{"compound": "orthorhombic silicon(IV) sulfide", "system": "Cu_{Si} center, 1 in 12", "method": "DFT-LDA", "remark": "doubtful: it includes the strain energy of another functional's geometry", "substitution energy E_sub [eV]": 3.90}